1. hexagonal Mo₃SiAs₃ [P6₃/m]: r2SCAN+rVV10 bulk modulus 109 GPa
2. hexagonal BaIr₂Al₉ [P6/mmm], spin-paired calculation: r²SCAN energy of formation -0.6 eV per atom
3. Ti4Pd20AgAu11In4 [P-1]: r²SCAN net moment 0.0 μB per atom
4. hexagonal UReB₄ [P6̄m2]: r²SCAN mean surface energy of the equilibrium shape 1.83 J/m², share of the equilibrium shape on its main form of face 47 %, flatness of the equilibrium shape 1, elongation of the equilibrium shape 1.47, sphericity of the equilibrium shape 0.91, formation energy of a 5 nm particle 0.000 eV per atom
5. hexagonal NiPt [P6₃/mmc]: r²SCAN density 15.88 g/cm³, energy above competing phases 103 meV/atom, cohesive energy 5.20 eV/atom, states at Fermi level 1.62 per eV per atom
6. Rb2CdO2 [P21/c], interstitial O: r²SCAN binding energy of one added O atom 0.25 eV, volume that one added O atom takes up 15.0 Å³, change of the cell's net moment with one O atom added 0.00 μB
7. triclinic Cd₁₄GeTe₁₆ [P1]: r2SCAN+rVV10 energy of formation -0.5 eV per atom
8. YTiAl [I4/mmm]: r²SCAN bulk modulus 72 GPa